Calculated properties

K4MnMo3O12 (P-1, No. 2)
functional: HSE06 hybrid DFT
largest sphere-integrated Mn moment magnitude: 4.12 Bohr magnetons

FeRuIrGe (F-43m, No. 216)
functional: r2SCAN meta-GGA
net magnetic moment μ: 1.15 μB per atom

ScPt9Sn2 (P4/mmm, No. 123)
functional: r2SCAN meta-GGA
perceptual lightness L*: 83
CIE a*: -3
b* (CIELAB color): 1
C* value in CIELAB color space: 3

KInGa2Br8 (P-3)
functional: r2SCAN+rVV10
VB1–VB2 splitting: 0.91 eV